{"formula": "Bi4RbSe7", "sg": "C2/m", "case": "(51-2) slab", "xc": "r²SCAN+rVV10", "ionization energy [eV]": 5.01}
{"formula": "Zr4InC3", "sg": "P63/mmc", "case": "(10-10) surface", "xc": "r²SCAN", "surface energy [J/m²]": 1.91}
{"formula": "InMg8", "sg": "I4/mmm", "xc": "r²SCAN", "product of λ and the phonons' mean square energy in r2SCAN, with any correction for spin-orbit coupling [meV²]": 132, "logarithmic mean energy of the phonons that couple in r2SCAN, with any correction for spin-orbit coupling [meV]": 16.8}
{"formula": "Hf2Se3", "sg": "Cc", "xc": "r²SCAN+rVV10", "bulk modulus [GPa]": 79}
{"formula": "ordered Mg0.75Zn0.25O", "sg": "Pm-3m", "xc": "r²SCAN", "lattice thermal conductivity along a at 300 K by the Boltzmann equation in r2SCAN [W/(m K)]": 23.15, "lattice thermal conductivity along b at 300 K by the Boltzmann equation in r2SCAN [W/(m K)]": 23.15, "lattice thermal conductivity along c at 300 K by the Boltzmann equation in r2SCAN [W/(m K)]": 23.15, "free path beyond which half of the heat is carried at 300 K by the Boltzmann equation in r2SCAN [nm]": 147.7, "mean lattice thermal conductivity with one isotope of each element at 300 K by the Boltzmann equation in r2SCAN [W/(m K)]": 24.03, "share of the heat-carrying phonons' scattering that is by four-phonon collisions at 300 K by the Boltzmann equation in r2SCAN [%]": 8.3}
{"formula": "Al4TiO8", "sg": "C2/m", "xc": "Boltzmann equation in r²SCAN", "share of the lattice thermal conductivity that is tunnelling between modes at 300 K by the Boltzmann equation in r2SCAN [%]": 3.57, "ratio of the best direction's lattice thermal conductivity to the worst's at 300 K by the Boltzmann equation in r2SCAN": 2.91, "lattice thermal conductivity in its worst direction at 300 K by the Boltzmann equation in r2SCAN [W/(m K)]": 10.59, "mean width of the phonons, as a share of their frequency, at 300 K by the Boltzmann equation in r2SCAN [%]": 1.34, "mean lattice thermal conductivity at 300 K by the Boltzmann equation in r2SCAN [W/(m K)]": 18.84, "mean lattice thermal conductivity in r2SCAN at 300 K in grains of 20 nm [W/(m K)]": 7.93}
{"formula": "MnZn3S4", "sg": "I-42m", "xc": "r²SCAN, with HSE06's ε∞", "largest coupling of a longitudinal thickness vibration [%]": 0.3, "largest longitudinal piezoelectric voltage coefficient [mV m/N]": 26.9, "largest harvesting figure e31,f²/ε [GPa]": 0.3, "largest coupling of a shear thickness vibration [%]": 0.7}
{"formula": "Al3TmC3", "sg": "P6_3/mmc", "xc": "HSE06", "remark": "4f moments left out", "magnetic moment [μB per atom]": 0.00}
{"formula": "Sc5MgZn6", "sg": "Immm", "xc": "r²SCAN", "volume [Å³ per atom]": 18.2}
{"formula": "Nb3N2", "sg": "Immm", "xc": "HSE06", "formation energy [eV per atom]": -1.05}
{"formula": "Ga4Ba3O9", "sg": "P-1", "xc": "r²SCAN", "magnetic moment [μB per atom]": 0.00}
{"formula": "Li3YS3", "sg": "R-3", "xc": "r²SCAN", "density [g/cm³]": 2.53, "energy above competing phases [meV/atom]": 20, "cohesive energy [eV/atom]": 4.37}
{"formula": "PbSiTeO6", "sg": "P312", "xc": "HSE06", "magnetic moment [μB per atom]": 0.00}
{"formula": "CoMo4Hf9", "sg": "P6_3/mmc", "case": "(21-31) slab, no spin", "xc": "r²SCAN", "surface energy [J/m²]": 2.39}
{"formula": "LaSiBO5 stillwellite", "sg": "P3_1", "xc": "HSE06", "calculated band gap [eV]": 7.18}
{"formula": "Cu2Ga2Se3S", "sg": "C2", "xc": "r²SCAN", "lattice thermal conductivity along a at 300 K by the Boltzmann equation in r2SCAN [W/(m K)]": 7.38, "lattice thermal conductivity along b at 300 K by the Boltzmann equation in r2SCAN [W/(m K)]": 6.89, "lattice thermal conductivity along c at 300 K by the Boltzmann equation in r2SCAN [W/(m K)]": 6.77, "free path beyond which half of the heat is carried at 300 K by the Boltzmann equation in r2SCAN [nm]": 177.1, "mean lattice thermal conductivity with one isotope of each element at 300 K by the Boltzmann equation in r2SCAN [W/(m K)]": 7.11, "share of the heat-carrying phonons' scattering that is by four-phonon collisions at 300 K by the Boltzmann equation in r2SCAN [%]": 12.0}